Calculated properties

## Rh(111) with adsorbed BOC(CF<sub>3</sub>)(CHC(CF<sub>3</sub>)(O))
rev-vdW-DF2 results
shortest adsorbate-to-substrate B–Rh bond distance: 2.06 angstrom
shortest adsorbate-to-substrate C–Rh bond distance: 2.08 angstrom
shortest adsorbate-to-substrate O–Rh bond distance: 2.20 angstrom
intramolecular B–O bond length of the adsorbed species: 1.38 angstrom
largest O-C bond length inside the adsorbate: 1.42 angstrom
max. C-C bond length (adsorbate): 1.53 angstrom